DFT results

According to r²SCAN+U, NiTe₂O₅ (C2/c, monoclinic) has a formation energy of -1.2 eV atom⁻¹.
At the r²SCAN level, Sc₂OS (P3̄m1, trigonal) shows a formation energy of -2.6 eV atom⁻¹.
According to HSE06, Ag₅Mn₄Ga₅CrTe₁₅ (Cm, monoclinic) has a formation energy of -0.5 eV atom⁻¹.
According to r²SCAN+rVV10, Hf₂BBi (P6₃/mmc, hexagonal) has a formation energy of -0.6 eV atom⁻¹.